First-principles data

Task: estimate the PET-OMAD-S (machine-learned potential) result for Ti4Pt4Sn3Si in Amm2.
Answer: bulk elastic modulus 148 GPa

Q: What does HSE06 give for Ca4BiSeSI in I-4m2?
A: The direction-averaged hole mass m$_h$ (harmonic mean) is 0.446 m_0.

Q: What does PBEsol give for LuInGa$_2$N$_4$ in P3m1?
A: The direction-averaged hole mass m$_h$ (harmonic mean) is 0.686 m_0, the Voigt–Reuss–Hill shear modulus is 55.72 GPa, the Hill Young's modulus E$_H$ is 148.6 GPa, the elastic stiffness constant C$_{11}$ is 239.4 GPa and the elastic stiffness constant C$_{12}$ is 101.1 GPa.

Q: What does PET-OMAD-S (machine-learned potential) give for barium hafnium sulfide (BaHfS$_3$) in C2/m (remark: without LO-TO splitting)?
A: The highest-frequency Γ mode without LO–TO splitting is 359 1/cm.